DFT results

Q: What does DFT-PBEsol give for cubic LiNi2Si (Fm-3m) (r2SCAN lattice parameters and atomic positions)?
A: The ρ₀λ product (constant mean free path approximation) is 6.28 ×10⁻¹⁶ Ω m².